Computed values

With ωB97X-D3(BJ), we obtain for the gas-phase reactant complex of MoO₂F₂ + (CH₃)₂NNH₂ -> MoO₂(CH₃N(CH₃)NH)F + HF (protolysis) (calculated as a singlet) a r(H–F) for the bond made in the reaction of 2.08 Å and a Mayer bond order of the H–F bond formed in the reaction of 0.03. Calculations on the reactant complex of the gas-phase protolysis WO(NH2)3F + NH3 → WO(NH2)4 + HF (singlet) with ωB97X-D3(BJ) yield a r(H–F) for the bond made in the reaction of 2.28 Å and a Mayer bond order of the H–F bond formed in the reaction of 0.00. Calculations on the gas-phase addition MoOCl4 + HF → Mo(OH)Cl4F with ωB97X-D3(BJ) yield a r(H···F) in the product (cleaved bond) of 4.23 Å, a MBO(H···F) for the cleaved bond in the product of 0.00, a new Mo–F bond length in the product of 1.83 Å, a Mayer bond order (MBO) of the newly formed Mo–F bond in the product of 0.98, a new H–O bond length in the product of 0.97 Å and a Mayer bond order (MBO) of the newly formed H–O bond in the product of 0.92. Calculations on the gas-phase product complex Pt(CH₃CH(CH₃)O)F₅·HF from the protonolysis PtF₆ + CH₃CH(CH₃)OH (in the S = 1 spin state) with ωB97X-D3(BJ) yield a r(H–F) for the bond made in the reaction of 0.94 Å and a Mayer bond order of the H–F bond formed in the reaction of 0.91.